Calculated properties

CuPt-ordered InGaSb₂, ε_biax = +0.75% in the (0001) plane
functional: r²SCAN
energy relative to the unstrained cell: 1.078 meV/atom
mean in-plane stress, positive in tension: 0.718 GPa

Li2NbBiO6 (R3), -0.5% biaxial strain in the (0001) plane
functional: PET-MAD-S 1.6+D3(BJ) (machine-learned potential)
energy relative to the unstrained cell: 0.515 meV/atom
mean in-plane stress, positive in tension: -1.399 GPa

NbMoRuCo (Pmmm), +2.4% biaxial strain in the (001) plane, other dimensions held
functional: MACE-MPA-0 (machine-learned potential)
energy relative to the unstrained cell: 23.19 meV/atom
mean in-plane stress, positive in tension: 9.963 GPa

Li4NiHg2Sn (R3m), -0.8% uniaxial strain along [0001]
functional: PET-OMat-S (machine-learned potential)
energy relative to the unstrained cell: 0.248 meV/atom
uniaxial stress, positive in tension: -0.593 GPa